DFT results

r2SCAN+rVV10 predicts that one Ir adatom on Ir(111) with substitutional Au at x = 0.25 in the first atomic layer (remark: the added element's arrangement is assumed) has a shortest interatomic distance to Ir at the top of the lowest hopping barrier of 2.33 angstrom, a hTS of the easiest hop (zero at the clean surface's outermost atom) of 1.71 angstrom, a Bader charge at the transition state for the most favourable hop of -0.01 e and an adatom local spin magnetic moment, magnitude, by Hirshfeld analysis at the saddle of the minimum-barrier hop of 1.43 Bohr magnetons.